PBEsol (partly with r2SCAN force constants) + T-matrix and Boltzmann transport run on 4H-silicon carbide, nickel substituting for carbon, polytype 4H, quasicubic carbon lattice site, 1×10^20 charge-neutral defects per cm³ (remark: the same calculation in r2SCAN missed its lab check; from a small supercell, whose images affect the defect strongly) finished: average defect scattering rate of 2 THz phonons from mass contrast alone = 0.26 ns⁻¹, average defect scattering rate of 3 THz phonons from mass contrast alone = 1.6 ns⁻¹, average defect scattering rate of 4 THz phonons from mass contrast alone = 6.9 ns⁻¹, average defect scattering rate of 6 THz phonons from mass contrast alone = 100 ns⁻¹, average defect scattering rate of 8 THz phonons from mass contrast alone = 93 ns⁻¹, average defect scattering rate of 12 THz phonons from mass contrast alone = 50 ns⁻¹